Calculated properties

crystal, symmetry, system, theory, remark, theoretical bandgap energy [eV]
C10H8BrN3O2, P21/m, +2% biaxial strain in the (001) plane, GW (G0W0@r2SCAN), -, 5.0
β-oxygen (O), -, -, r2SCAN+D3(BJ), "doubtful: the cells may be in different spin or electronic states, so their differences needn't come from the stated change", 2.7
rhombohedral Zn3CdHfO6, R3m, -, vdW-DF-C09, -, 0.0
Pb5SO8, P21/c, -, GGA-PBEsol, -, 2.3
BaMgAg2V2O8, P-3, -0.8% uniaxial strain along [0001], PBE0, -, 5.1
monoclinic Ba2LaAcO4I2, Pm, "Amm2 ordered phase, 53% dissimilar pairs", HSE03, -, 4.4
pyrite-type PtP2, Pa-3, -, GGA-PBEsol, -, 1.2
orthorhombic Ag5Pd3Al, Imm2, -, r²SCAN, -, 0.0
orthorhombic CSe, Pnma, -, HSE06+D3, -, 4.2
orthorhombic WMoO5, Pmma, -, HSE, -, 0.0
tetragonal Ta3V4, I4/mmm, -, HSE, -, 0.0
hexagonal ZnWN2, P6_3mc, -, HSE, doubtful, 0.4
monoclinic FeIr3Pd3, Cm, -, PBEsol+DMFT, not the ground state, 0.0
SiGeO4, I-4, -, HSEsol, -, 6.8
orthorhombic Mo3PtB4, Pmmm, [100] axis strained uniaxially by +1.5%, HSE, -, 0.0
monoclinic Si2BGe, C2/m, -, HSE, doubtful: a label or description may not fit the structure that was computed, 0.0
cubic Cd3SbBr3, Pm-3m, -, HSE, -, 0.0
Zr3TiS, Pm-3m, -, PBEsol+DMFT, -, 0.0
monoclinic Ta6O, C2/m, under 6 GPa, HSE, -, 0.0
Y4Pd3Pt, P4/mmm, -, N12-SX, -, 0.0
monoclinic C7H4BrNSe, P2_1, -, DD-r2SCANH, -, 4.4
rhombohedral Ta2VFe3, R-3m, "(0001) biaxial strain, ε = +1.5%", GGA-PBEsol, -, 0.0
HfZrTaS6, Cm, -, HSE06+D3(BJ), -, 0.0
tetragonal MnFeSe2, P-4m2, [001] axis strained uniaxially by +3%, HSE06+D3(BJ), -, 0.0